Computed values

* NaCu2AsSe4 (space group I-42m), (101) facet: r2SCAN ionization potential 4.65 eV
* CaPo (space group P63/mmc), (10-10) facet: r2SCAN+rVV10 ionization potential 5.10 eV
* FeAlN2 (space group P-4m2), (112) surface: r2SCAN ionization potential 4.64 eV
* Ti6Sn7O26 (space group P21/c), (100) facet: r2SCAN ionization potential 7.08 eV
* MgGa2GeSb4 (space group I-4), (100) facet: r2SCAN ionization potential 4.69 eV
* TlPrTe2 (space group R-3m), (0001) facet: r2SCAN+rVV10 (remark: 4f levels left out) ionization potential 4.08 eV
* BaLu2MnO5 (space group Pnma), (011) facet: r2SCAN+U ionization potential 2.87 eV
* Ba2CaZn2As2F4 (space group I4/mmm), (105) facet: r2SCAN ionization potential 3.33 eV
* CdAsP (space group P41212), (001) facet: r2SCAN ionization potential 4.78 eV
* CsRbTlAsTe3 (space group P213), (100) facet: r2SCAN+rVV10 ionization potential 4.26 eV
* Cs2SnH6 (space group Fm-3m), (311) facet: r2SCAN ionization potential 4.17 eV
* (SOF3)(BF4) (space group R3m), (11-20) facet: r2SCAN+rVV10 ionization potential 8.93 eV